When RuCoCuAl (space group P4mm) (+4.5% shear strain between [001] and [110]) is calculated with DFT-HSE06 (remark: doubtful: the cells may be in different spin or electronic states, so their differences needn't come from the stated change), the density of states within about 0.2 eV of the Fermi level is 0.343 states/eV per atom, the spin polarisation near the Fermi level is -42.60 % and the largest spin moment on one atom is 1.742 μB. We ran HSEsol on Al2W3Ni (space group C2) (at 8 GPa) and found that its density of states within about 0.2 eV of the Fermi level is 0.445 states/eV per atom. When AgTeS2 (space group Pmn2_1, orthorhombic) (1 GPa) is calculated with DFT-r2SCAN, the density of states within about 0.2 eV of the Fermi level is 0.191 states/eV per atom. When Ti2Se3 (space group R-3m) (+2% uniaxial strain along [11-20]) is calculated with BEEF-vdW, the density of states within about 0.2 eV of the Fermi level is 0.965 states/eV per atom, the energy relative to the unstrained cell is 1.766 meV/atom and the uniaxial stress, positive in tension is 1.646 GPa. We ran DFT-PBEsol on intermetallic Nb2TaMo6 (space group C2/m, monoclinic) (under uniaxial strain of -1.5% in the [100] direction) and found that its density of states within about 0.2 eV of the Fermi level is 0.500 states/eV per atom, its energy relative to the unstrained cell is 3.149 meV/atom and its uniaxial stress, positive in tension is -4.013 GPa. We ran DFT (LDA) on the hafnium boride Hf3B4 (space group Immm, orthorhombic) (remark: doubtful: the average over energy may be far from the value at the Fermi level itself, and can even change the other way) and found that its density of states within about 0.2 eV of the Fermi level is 0.404 states/eV per atom. When the gold tantalum telluride Au3TaTe4 (space group P-42m, tetragonal) (+1% isotropic strain within the (001) plane) is calculated with DFT-PBEsol, the density of states within about 0.2 eV of the Fermi level is 0.122 states/eV per atom, the energy relative to the unstrained cell is 0.928 meV/atom and the mean in-plane stress, positive in tension is 0.538 GPa. When FeRh2Ga3 (space group P4/mmm) is calculated with WC, the density of states within about 0.2 eV of the Fermi level is 0.428 states/eV per atom. When intermetallic CrCo7 (space group P4/mmm, tetragonal) ((001) biaxial strain, ε∥ = +3%, ε⊥ = 0) is calculated with TASK, the density of states within about 0.2 eV of the Fermi level is 0.981 states/eV per atom, the spin polarisation near the Fermi level is -40.61 % and the largest spin moment on one atom is 2.987 μB. When Ni2PdIn2 (space group P3m1) (on the lattice of Ni2CuIn2) is calculated with r2SCAN-L, the density of states within about 0.2 eV of the Fermi level is 0.546 states/eV per atom. We ran rMS-RPBEl on Pd6CoAl2 (space group Fmmm) and found that its density of states within about 0.2 eV of the Fermi level is 0.372 states/eV per atom, its spin polarisation near the Fermi level is -17.10 % and its largest spin moment on one atom is 2.090 μB. When Hf4AlC2As (space group P-6m2, hexagonal) is calculated with DFT-r2SCAN, the density of states within about 0.2 eV of the Fermi level is 0.389 states/eV per atom. When intermetallic Nb5Ta4Co (space group P4/mmm, tetragonal) is calculated with DFT-PBEsol, the density of states within about 0.2 eV of the Fermi level is 1.214 states/eV per atom. We ran DFT-PBEsol on the lead tin mercury sulfide Pb2SnHgS4 (space group P2/m, monoclinic) (at the lattice parameters of Pb2SnHgSe4) and found that its density of states within about 0.2 eV of the Fermi level is 0.106 states/eV per atom. We ran DFT-r2SCAN on intermetallic Cu3Ni3Sn2 (space group Pm, monoclinic) (+2.4% isotropic strain within the (010) plane) and found that its density of states within about 0.2 eV of the Fermi level is 0.490 states/eV per atom, its energy relative to the unstrained cell is 10.45 meV/atom and its mean in-plane stress, positive in tension is 5.075 GPa. When intermetallic Nb4Ga3 (space group P6/mmm, hexagonal) is calculated with DFT-PBEsol, the density of states within about 0.2 eV of the Fermi level is 0.843 states/eV per atom.